## CsNaSeO4 (space group P63)
r2SCAN shifted to the HSE06 gap results
static index of refraction (electronic only): 1.55
clamped-ion dielectric permittivity ε(∞): 2.40
real refractive index (589 nm): 1.56
Δn (long-wavelength limit): 0.005
refractive-index anisotropy at 589 nm: 0.005
ν_d: 57